Calculated properties

* SiTe2 (silicon ditelluride) (space group I-42d): HSE06, on the structure from r²SCAN+rVV10 electronic contribution to the relative permittivity at the HSE06 level 7.74
* α-molybdenum(IV) telluride: HSE06, on the structure from r²SCAN+D4 electronic contribution to the relative permittivity at the HSE06 level 14.71; vs lab value: electronic permittivity 8.4 (2H, along c, 77 K, derived from reflectance at 1.6 um, liquid-nitrogen temperature)
* B2HgO5Sr (space group P-1): HSE06, on the structure from r²SCAN electronic contribution to the relative permittivity at the HSE06 level 2.95
* titanium tin oxide (Ti4Sn5O18) (space group P321): HSE06, on the structure from r²SCAN electronic contribution to the relative permittivity at the HSE06 level 4.82
* M-yttrium orthoniobate: HSE06, on the structure from r²SCAN electronic contribution to the relative permittivity at the HSE06 level 4.24
* NO5Ta2Y (space group P21): HSE06, on the structure from r²SCAN electronic contribution to the relative permittivity at the HSE06 level 4.97
* thallium bismuth indium sulfide (Tl2BiInS4) (space group R-3m): HSE06, on the structure from r²SCAN electronic contribution to the relative permittivity at the HSE06 level 10.06
* calcium tin telluride (CaSnTe2) (space group C2/c): HSE06, on the structure from r²SCAN+rVV10 electronic contribution to the relative permittivity at the HSE06 level 12.51